Calculated properties

* amorphous mixed oxide of indium, gallium and zinc in the atomic proportions 1:3:6, Zn atom (bonded to 4 O; 3.97 Å from the defect) at an O vacancy (charge 0; the missing O was bonded to 1 Ga and 2 Zn; nearest metals Zn at 1.3 Å, Ga at 1.6 Å, Ga at 2.8 Å, Zn at 2.9 Å and Zn at 3.4 Å): DFT-r2SCAN (remark: not checked against measurements; a learned potential made the glass; with the core hole its sign may differ) Zn 1s binding energy shift without final-state effects, relative to the Zn average in the defect-free film 0.38 eV, Zn 1s binding energy shift without final-state effects, relative to the same atom in the absence of the defect 0.04 eV
* wurtzite GaN, N–In defect pair (Nᵢ–In_{Ga}), spin magnetic moments of 1 and 0 μB in charge states 0 and -1, respectively: DD-r²SCAN (remark: the pair isn't bound at some charges) configuration-coordinate difference ΔQ between the q = 0 and q = -1 equilibrium geometries 2.55 amu^½ Å, maximum displacement of any atom between the q = 0 and q = -1 geometries 0.24 Å
* hydroxylated monoclinic HfO2(-111), with 2.3 terminal OH and 2.3 bridging OH per nm², O atom (in C4H13N2OZr; bonded to H and Zr) of the adsorbed product of the step O-Zr(NMe2)3* + H2O → O-Zr(NMe2)2(OH)* + HNMe2 (earlier: Zr(NMe2)4 binds at O-H and loses NMe2 as HNMe2), coverage 0.76 per nm²: HSE06 ΔSCF on r²SCAN+rVV10 geometries (remark: its lab check passed, but had no case like this; the product may have lower forms) EB(O 1s) (adsorbate-free surface E_vac = 0, calibrated to one experimental line) 536.61 eV, XPS chemical shift of O 1s from the substrate component 1.42 eV
* diamond cubic Si (Fd-3m), I on Si's site, charge +2, 1 unpaired electron: DFT-HSE06 (remark: from a small supercell, whose images affect the defect strongly) d(I–Si) for the 3 closest Si atoms 2.77 Å, I–Si bond-stretching force constant (3 nearest Si neighbours) 0.6 eV/Å², d(I–Si) for the 4th nearest Si atom 2.78 Å, I–Si stretching force constant for the 4th nearest Si atom 1.6 eV/Å²
* w-AlN, S–Hf defect pair (SN–HfAl), charge 0, spin 1, about C3v symmetry, nucleus: Al with 3 N at 1.85 to 1.87 Å and 1 S at 2.19 Å, 3.76 Å from the atom with the most spin, mean of 3 alike: r²SCAN on HSE06 geometries (remark: the isotropic part lacks core polarization) ²⁷Al Fermi contact coupling A_iso 28.5 MHz, ²⁷Al anisotropic hyperfine constant b (A∥ = a + 2b) 2.11 MHz
* antipolar o-ZrO₂ (Pbca), epitaxially strained to the (011) plane of the polar phase at +2% biaxial strain, in its own lowest-energy orientation: DFT-r2SCAN (remark: not checked against measurements) shortest pseudocubic lattice parameter 5.046 Å, intermediate axis length of the pseudocubic unit cell 5.117 Å, longest cell edge in the pseudocubic setting 5.392 Å
* reaction Rh(acac)(cod)* → Rh(cod)* + acac* on Rh(211) precovered with 11.2 H per nm², 1.78 nm² cell, acac: acetylacetonate, cod: 1,5-cyclooctadiene: rev-vdW-DF2 (remark: this method missed its lab check on clean surfaces' barriers; any barrier to entering the layer is left out; only an estimate, as no saddle converged) transition-state level on the energy profile, with the gas-phase reactant as zero -1.94 eV
* α-cristobalite SiO2(101) with 4.9 single silanols per nm², band of the rock of CH3 bonded to Si (the highest in wavenumber of 3 such; 3 modes per cell) at the reacting site before the step O-SiMe3* + AlMe2(OiPr) → O-AlMe(OiPr)* + SiMe4 (earlier: SiMe3(NMe2) binds at O-H and loses NMe2 as HNMe2), 1.6 nm² cell: rev-vdW-DF2 (remark: such values missed their lab check in r2SCAN+rVV10) intensity-weighted average harmonic wavenumber 840 cm⁻¹
* cubic NiAl (Pm-3m), Re diffusion by exchange with a vacancy, replacing nickel, with a nickel-site vacancy as its partner: optB86b-vdW on r²SCAN geometries (remark: not checked against measurements; activation energies built on it missed their lab check) migration barrier in all three dimensions 3.40 eV, maximum saddle-point energy of the dopant-moving jumps, with the lowest dopant–vacancy pair as zero 3.40 eV
* gas-phase dissociation Si(OMe)3(dmae) → Si(OMe)2(dmae) + OCH3, dmae: 2-dimethylaminoethoxo: ωB97M-V//ωB97X-D3(BJ) (remark: not checked against measurements) dissociation energy at 0 K 5.18 eV
* diffusion of the Si vacancy along the coincidence interface of B20 CoSi(001) with N-terminated TiN(111), 6:15 supercell match, relative rotation 0°, with the strain (1.5% and -2.4%) applied to TiN: DFT-r2SCAN (remark: this method missed its lab check; an idealized interface; the host has moments that may be an artifact; not relaxed in its magnetic state; r2SCAN probably overstates its magnetism; the interface was relaxed in a higher electronic state) point-defect segregation energy from bulk CoSi (negative if exothermic) -1.14 eV
* pristine Mo(110), C atom (bonded to 2 C and Co, and to Mo of the surface) of intact adsorbed dicobalt hexacarbonyl tert-butylacetylene, θ = 0.65 nm⁻²: PBEsol ΔSCF on r²SCAN+rVV10 geometries (remark: its lab check passed, but had no case like this; partly dissociated, with a bond stretched by over 18%) C 1s core-level binding energy relative to EF (calibrated against one experimental peak) 283.65 eV
* amorphous mixed oxide of indium, gallium and zinc in the atomic proportions 2:1:2, O atom (bonded to 2 In and 2 Zn; 2.67 Å from the defect) at an O vacancy (charge 0; the missing O was bonded to 2 In and 1 Zn; nearest metals In at 1.9 Å, Zn at 2.3 Å, Zn at 2.6 Å, In at 2.7 Å and Zn at 3.2 Å): DFT-r2SCAN (remark: such values missed their lab check; a learned potential made the glass; it may ionize in a larger cell) ¹⁷O quadrupole coupling constant (C_Q) 3.37 MHz, electric field gradient asymmetry parameter 0.30
* bare CoSi2(111), ending in a Si-Co-Si trilayer, Cl atom (in Cl2OW; bonded to W, and to Si and Co of the surface) of reacted WOCl4 (split into Cl2OW (on Co and Si), Cl (on Si) and Cl (on Co and Si)), coverage 0.91 per nm²: RPBE ΔSCF on r²SCAN+rVV10 geometries (remark: not checked against measurements; other products may be lower) ΔBE(Cl 2p3/2) vs. Cl bonded to W in WOCl₄(g) (adsorbate-free surface work function Φ added) -1.69 eV
* hexagonal MoC (P-6m2), Bi diffusion by exchange with a vacancy, Mo-substitutional, in a pair with V_Mo, rich limits at Δμi = 0 or zero vacancy formation energy, whichever is reached first, without other compounds: optB86b-vdW on r²SCAN geometries (remark: the same calculation in r2SCAN missed its lab check; diffusion in real samples may be far faster) Q with thermal equilibrium vacancies (Mo-rich limit) 8.35 eV, Q with thermal equilibrium vacancies (C-rich limit) 7.90 eV
* O on N's site with added H near the interface of Si3N4 on the polar faces of GaN, 3.9 Å from the Si₃N₄/Ga-face GaN(0001) interface (interface 1), on the GaN side: DFT-HSE06 (remark: one site in one model; not checked against measurements) reaction energy ΔE of passivation by atom exchange with H₂ molecules, for a Fermi level in the middle of the GaN band gap (ΔE < 0 if exothermic) 1.03 eV
* beta-Si₃N₄ (0001) (clean surface), C atom (bonded to 3 H and N; one of 6 alike) of intact adsorbed SiH(NMe2)3, θ = 0.67 nm⁻²: r²SCAN+rVV10 (remark: the surface is metastable, as it has a lower form; at best metastable, as a reacted form is lower) bond length d(C-H) 1.09 Å, bond length d(C-N) 1.49 Å, vertical offset Δz from the highest non-H atom of the pre-adsorption surface 2.1 Å
* cubic HfN (Fm-3m), Os diffusion by exchange with a vacancy, Hf-substitutional, in a pair with V_Hf, rich limits at Δμi = 0 or zero vacancy formation energy, whichever is reached first, without other compounds: DFT-r2SCAN (remark: this method missed its lab check; diffusion in real samples may be far faster) Q with thermal equilibrium vacancies (Hf-rich limit) 3.49 eV, Q with thermal equilibrium vacancies (N-rich limit) 2.60 eV
* cubic InP (F-43m), Cᵢ migration, path: the lowest for long-range travel, charge 0: DFT-HSE06 (remark: a change of spin could lower the barrier) activation energy for migration 1.32 eV
* ligand redistribution SiBr₄(g) + SiCl₄(g) → SiBr₃Cl(g) + SiBrCl₃(g): CCSD(T)//ωB97X-D3(BJ) (remark: not checked against measurements) ΔH_rxn at 298 K 1.4 kJ mol⁻¹
* AlH(CH₃)₂* ⟶ AlH(CH₃)* + CH₃* on Al/Sc-terminated Al₃Sc(111) with an Br areal density of 8.6 atoms per nm², slab cell with a surface area of 1.16 nm²: harmonic transition-state theory on RPBE//rev-vdW-DF2 (remark: no saddle, and the path may rise further; the reactant is unbound in this method, so this means little) log10 of the forward rate constant in s⁻¹ at 200 °C -0.8, log10 of the forward rate constant in s⁻¹ at 300 °C 2.0, log10 of the forward rate constant in s⁻¹ at 400 °C 3.5
* reaction Al(dmap)I* → AlI* + dmap* on Al-terminated Ni2Al3(10-11), dmap: 1-dimethylamino-2-propoxide: r²SCAN+rVV10//rev-vdW-DF2 (remark: this method puts whole depositions too far uphill) reaction energy with each species adsorbed separately 0.03 eV
* cubic Zn₄SeS₃ (P-43m), substitutional P on the S site (PS), ordered alloy: DD-RSH-CAM (remark: this method missed its lab check) transition level ε(0/-) measured from the VBM 1.19 eV, transition level ε(0/-) measured down from the CBM 2.52 eV
* 4H-SiC, Ti–C defect pair (TiSi–CSi), 4H polytype, charge -1, spin 1/2, on the quasi-cubic site of Si and the quasi-cubic site of Si, about C1 symmetry, nucleus: C with 3 Si at 1.84 to 1.85 Å and 1 Ti at 2.10 Å, 2.1 Å from the atom with the most spin: DD-PBE0 on HSE06 geometries A_iso(¹³C) -9.59 MHz, dipolar part of the ¹³C hyperfine interaction, (A∥ − A_iso)/2 0.70 MHz, net spin within the atom's Voronoi cell 0.004 electrons
* regular Si–Si linkage near the (001) Si/SiO₂ interface (model #3), 1.6 Å into the Si from interface 1, total charge 0, reaction: Si-Si + NH3 → Si-NH2 + H-Si: DFT-r2SCAN (remark: one path at one site in one model; more than one step, with one saddle converged; only H's modes are counted; not checked against measurements) vibrational zero-point term in the forward activation barrier for ¹H -0.177 eV, zero-point energy correction to the forward activation energy, with deuterium -0.125 eV, ΔZPE of the reverse barrier with hydrogen -0.060 eV, zero-point energy correction to the reverse barrier for deuterium -0.043 eV, ZPE correction to the reaction energy (H) -0.117 eV, ZPE(final state) − ZPE(initial state), D isotope -0.083 eV
* theta-Al2O3 (C2/m), vacancy of O, on the O site with 3 Al neighbours at a mean 1.83 Å, net spin 1 μB at charge +1 and 0 μB at charge 0, in a metastable form at charge 0: HISS (remark: one charge is never the lowest (negative U)) configuration-coordinate difference ΔQ between the q = +1 and q = 0 equilibrium geometries 2.20 amu^½ Å, maximum displacement of any atom between the q = +1 and q = 0 geometries 0.26 Å
* the reaction cod* + O* → cyclo[CH2CH2CHCHCH2CHCHCH]* + OH* on Ir(100), cod: 1,5-cyclooctadiene: optB88-vdW//rev-vdW-DF2 (remark: the same calculation in rev-vdW-DF2 missed its lab check) Ea relative to separately adsorbed reactants 1.01 eV
* low-density non-crystalline InGaZnO₄ (mass density 4.75 g/cm³), Ga atom (neighbours O at 1.82, 1.82, 1.88 and 1.89 Å; nearest metal Ga at 2.93 Å; 3.99 Å from the defect) at an O vacancy holding one H (charge 0; as H on metal; the missing O was bonded to 1 In, 1 Ga and 1 Zn; nearest metals In at 2.1 Å, Zn at 2.1 Å, Ga at 3.0 Å, Ga at 3.5 Å and Zn at 3.7 Å): HSE06 on r²SCAN geometries (remark: not checked against measurements; a learned potential made the glass; this method's Ga and In couplings were 30 to 70% too small in two measured radicals; the isotropic part lacks core polarization; this form is never the stable one in HSE06) isotropic hyperfine coupling a_iso of gallium-69 25.5 MHz, smallest-magnitude principal component of the ⁶⁹Ga HFC tensor 24.0 MHz, principal value of A(⁶⁹Ga) with the second-largest magnitude 24.3 MHz, ⁶⁹Ga hyperfine tensor eigenvalue of greatest magnitude 28.1 MHz
* (111) face of copper, initially clean, with 9.1 Cl per nm² added, one impact of a neutral 35 eV Ar atom, polar angle 0°, aim offset 0.1 Å from the middle of the largest open gap between the top atoms, incoming line 0.09 Å from Cu (0.5 Å below top) and 1.39 Å from Cu (2.5 Å below top), 0 K substrate, depths below the host's highest atom, negative above it: r²SCAN molecular dynamics (remark: one trajectory, not a mean) ΔPE at 157.1 fs 14.12 eV, ΔPE at 518.8 fs 6.49 eV
* N_O defect near the interface between amorphous Al₂O₃ and the amorphous In₃GaZn₂O₈ beneath it, a-Al₂O₃ side, 0.2 Å from interface 1, site with 3 Al nearest neighbors: TASK (remark: one site in one model; not converged with the cell's size; the same calculation in HSE06 missed its lab check) ε(+2/+1) − E_VBM, a-In₃GaZn₂O₈ 0.43 eV
* the aqueous cleavage of the Si-Si bond of Si(OH)3-Si(OH)3 (a cluster model of silicon) by F⁻, 3 further explicit waters, etchant at 1 mol/L, associative path: r²SCAN-D4/SMD//B3LYP-D4 (remark: this method missed its lab check; the change with temperature is unreliable) log10 of the Eyring rate constant per bond (s⁻¹) at 80 °C and 1 M etchant 1.3
* ZB GaAs, Ga–B defect pair (GaAs–BGa), charge +1, spin 1/2, about Cs symmetry, nucleus: Ga with 4 As at 2.45 to 2.48 Å, 6.08 Å from the atom with the most spin, mean of 2 alike: DFT-HSE06 (remark: probably depends on the cell's size) net spin within the atom's Voronoi cell 0.014 electrons, local s-channel spin population (PAW-sphere projection) 0.001 electrons, atomic p spin population ρp (PAW sphere) 0.010 electrons, d-orbital spin population in the atom's PAW sphere 0.002 electrons